Calculated properties

[RPBE] Si at the Σ5 (001) twist grain boundary in fcc Cu, one solute atom per 0.64 nm² (remark: the same calculation in r2SCAN missed its lab check): segregation energy at the most stable site, relative to a substitutional site in bulk Cu (negative = favorable segregation) = -0.14 eV
[r2SCAN meta-GGA] Al at the coincidence interface of Cu(111) with Ti-terminated TiN(111), substituting on the most open Cu site, one solute atom per 0.66 nm², matched at 4:3 surface cells, rotated by 30°, TiN strained by -2.4% and -2.4% (remark: not checked against measurements; an idealized interface, with no sites tried inside the TiN): dopant or impurity segregation energy, bulk Cu substitutional site as zero (negative if trapped) = 0.00 eV